First-principles data

HSE run on VCuNa₂O₄ (Pc, no. 7) finished: computed electronic band gap = 2.82 eV
r²SCAN+rVV10 run on Bi7RuO8(NO3)8 (P2) finished: maximum local magnetic moment = 1.75 Bohr magnetons, saturation magnetization = 0.00 T, magnetic energy difference ΔE = E_other − EFM (lowest-energy other order) = -2 meV per magnetic atom